DFT results

When CrIr₆Mn (P6̄m2) is calculated with r²SCAN, the magnetic moment is 0.39 μB per atom.
We ran GGA-PBEsol on C₄CrTi₃ (R3̄m) and found that its electronic DOS in a window of about ±0.4 eV centered on the Fermi energy is 0.423 states/eV per atom, its spin polarisation in the vicinity of the Fermi level is 6.00 % and its maximum local spin moment is 0.162 μ_B.
When Fe substituting for Ga (next to 3 As and 1 P) in Ga3Al2P2As3 (C2) (1 in 9) is calculated with r2SCAN+rVV10, the total spin moment m_s of the cell is 5 μ_B and the maximum local spin moment is 3.581 μ_B.
When neutral hydrogen in an interstitial position in HfSe₈Te₂Ti₄ (P3̄m1) (45-atom simulation cell) is calculated with r2SCAN-L, the electronic DOS in a window of about ±0.4 eV centered on the Fermi energy is 0.417 states/eV per atom.
When a two-dimensional structure of Se₄Te₂Zr₃ (C2/m) (1L nanosheet) is calculated with rVV10, the cleavage energy E_cl is 0.39 J m-2.
We ran r2SCAN+D3(BJ) on yttrium incorporated on the tin sublattice in scrutinyite-type O₂Sn (1/8 substitution) and found that its total spin moment m_s of the cell is 1 μ_B and its maximum local spin moment is 0.180 μ_B.
When BGa₄NP₄ (Cm) is calculated with GGA-PBEsol, the bulk modulus is 106 GPa.
We ran HSE06+D3(BJ) on a two-dimensional structure of Se₂SnZn (P6₃mc) (1L nanosheet) (remark: doubtful) and found that its CBM depth below vacuum is 4.82 eV.
When O₄PtSn (I4₁md) is calculated with HISS+SOC, the computed direct gap E_g,dir is 3.863 eV.
We ran r²SCAN on gallium incorporated on the zinc sublattice in TeZn (3.7% Ga-doped) and found that its computed widest band gap in the vicinity of the Fermi level is 1.225 eV and its computed HOMO-LUMO gap is 0.000 eV. In experiments on undoped TeZn (F-43m), the band gap is 2.26 eV (bulk).
When the (0001) surface of Ge₂Ni₃ (R3̄m) (6.1 Å thin film) is calculated with r²SCAN, the E_vac − E_F is 4.72 eV.
When GeNbSi₃W (P4mm) is calculated with LAK, the electronic DOS in a window of about ±0.4 eV centered on the Fermi energy is 0.223 states/eV per atom.
We ran PET-OMAD-S (machine-learned potential) on Al₃As₃In₃P₂Sb (Pmm2) and found that its arithmetic mean of the Voigt and Reuss shear moduli is 29.11 GPa, its VRH Young's modulus is 75.34 GPa, its highest Γ-point phonon frequency of the simulation cell is 378.4 cm⁻¹, its E_mix (ref. In₆P₂As₃Sb and Al₆P₂As₃Sb, both Pmm2) is 14.79 meV per atom, its Poisson's ratio (Voigt–Reuss–Hill average) is 0.294 and its estimated Vickers hardness (empirical correlation) is 4.396 GPa.
When a two-dimensional structure of S₆Sn₂Zr (P3̄1m) (1L nanosheet) is calculated with GLLB-SC, the computed bandgap is 2.20 eV.
When AgGaLaSc (F4̄3m) is calculated with GGA-PBEsol, the average volume per atom is 22.9 Å³ per atom.
We ran vdW-DF2 on the (110) surface of AlGa₄Ni₅ (P4/mmm) (8.2 Å thin film) (remark: doubtful: it includes the strain energy of another functional's geometry) and found that its surface energy γ is 0.45 J m-2.
We ran r2SCAN+rVV10 on manganese incorporated on the chromium sublattice in CrO₈Rb₃ (I4̄2m) (1/4 substitution) (remark: doubtful: it includes the strain energy of another functional's geometry) and found that its substitutional energy is 2.09 eV.
We ran GGA-PBEsol on InSn5O3F3Br3 (P1) (far pair) and found that its E_int of the pair (< 0 for attraction) is -0.488 eV.
We ran GGA-PBEsol on a sheet of In4SeS3 and found that its formation enthalpy is -0.52 eV atom⁻¹.
We ran r²SCAN on F₆NiRh (R3̄) and found that its average volume per atom is 11.7 Å³ per atom.
We ran optB88-vdW on NaCl-type InP and found that its electronic DOS in a window of about ±0.4 eV centered on the Fermi energy is 0.522 states/eV per atom.
When the (001) surface of Al₄FeLa (Pmma) (6.9 Å thin film) is calculated with r²SCAN, the surface energy γ is 1.03 J m-2.
When iodine incorporated on the tellurium sublattice in BiSr₄Te₃ (Pm3̄m) (1/12 substitution) is calculated with r²SCAN, the a is 6.748 Å, the ⟨d_NN⟩ (dopant site, 6-fold coordination) is 3.484 Å and the per-atom volume change ΔV/V_0 is 0.510 %.
When the (100) surface of Al₂Au₂Zr (P4/nmm) (6.1 Å thin film) is calculated with HISS, the E_vac − E_F is 4.46 eV.
We ran MS0 on the (101) surface of Ni₂YZn₄ (I4/mmm) (11.7 Å thin film) (remark: doubtful: it includes the strain energy of another functional's geometry) and found that its surface energy γ is 1.68 J m-2.
We ran r2SCAN+rVV10 on Sn2Ge2SeTe3 (Pm) and found that its conduction-band effective mass is 0.19 mₑ.
We ran DFT-LDA on the (100) surface of HN₂P (P2₁2₁2₁) (7.0 Å thin film) and found that its CBM depth below vacuum is 4.07 eV.
We ran GGA-PBEsol on the (11-20) surface of La2AgIn3 (P3m1) (4.9 Å film) and found that its E_vac − E_F is 3.76 eV.
When the (112̄0) surface of CuNbSe₂ (P6₃mc) (3.5 Å thin film) is calculated with GGA-PBEsol, the electronic DOS in a window of about ±0.2 eV centered on the Fermi energy is 1.139 states/eV per atom.
When a two-dimensional structure of HfPt₂S₂Se₄ (C2/m) (N = 2 layers) is calculated with r2SCAN+D3(BJ), the hole conductivity effective mass (directional harmonic mean) is 2.256 mₑ.
We ran r2SCAN+D3(BJ)-ATM on nitrogen incorporated on the oxygen sublattice (site 3 of 7) in GeLa₂O₉Zr₂ (C2/m) (1/18 substitution) and found that its total spin moment m_s of the cell is 1 μ_B and its maximum local spin moment is 0.621 μ_B.
When Mo₃S₁₂Sr₂W (C2) is calculated with mBEEF (remark: doubtful: it includes the strain energy of another functional's geometry), the formation enthalpy is -0.85 eV atom⁻¹.